v2-sregTM gives a neutral O interstitial in Pb3CdSn2Te6 [Pm] (24-atom cell) an electronic DOS in a window of about ±0.4 eV centered on the Fermi energy of 0.341 states/eV per atom.
PBEsol gives Ag4GaSnSb2 [Pmm2] an electronic DOS in a window of about ±0.4 eV centered on the Fermi energy of 0.334 states/eV per atom.
HSE12 predicts that O substituting for N in Ti7GaN2 [Fm-3m] (1 in 8) (remark: doubtful: the average over energy may be far from the value at the Fermi level itself, and can even change the other way) has an electronic DOS in a window of about ±0.4 eV centered on the Fermi energy of 0.598 states/eV per atom.
PBEsol predicts that a substitutional Sn impurity at the Mg site in MgN3Zr2 [Pnma, #62] (substituted fraction x = 1/8) has an electronic DOS in a window of about ±0.4 eV centered on the Fermi energy of 0.180 states/eV per atom.
PBEsol+SOC predicts that NpSb2 [Cmce, #64] has an electronic DOS in a window of about ±0.4 eV centered on the Fermi energy of 1.883 states/eV per atom, a largest atomic spin magnetic moment of 3.223 Bohr magnetons and a maximum absolute local orbital moment of 3.291 Bohr magnetons. In experiments on it, the ordered moment is 1.9 μB (LaSb2 type, for Np).
r2SCAN+rVV10 gives a neutral Te vacancy defect in PdTe [R-3m, #166] (simulation box of 28 atoms) an electronic DOS in a window of about ±0.4 eV centered on the Fermi energy of 0.503 states/eV per atom.
rVV10 predicts that Mo3S5Se5Ti2 [Cm, #8] has an electronic DOS in a window of about ±0.4 eV centered on the Fermi energy of 0.431 states/eV per atom.
optB88-vdW gives a substitutional Co impurity at the Cu site in CuGa2LaZn [I-4m2, #119] (substituted fraction x = 1/5) an electronic DOS in a window of about ±0.4 eV centered on the Fermi energy of 0.540 states/eV per atom, a spin polarization near the Fermi level of -8.09 %, a total magnetization of the cell of 1.073 Bohr magnetons and a largest atomic spin magnetic moment of 0.971 Bohr magnetons.